GaN (0001) slab carrying 0.75 F per top Ga plus 1.0 adsorbed HF per nm², surface area of 1.05 nm² per cell by r2SCAN+rVV10 (remark: from a provisional projection; the polar slab has an unscreened field) -> arithmetic mean of the H-F ICOHP over added H atoms bonded to 1 F -6.64 eV, ⟨ICOBI⟩(H–F), added H, CN_F = 1 0.46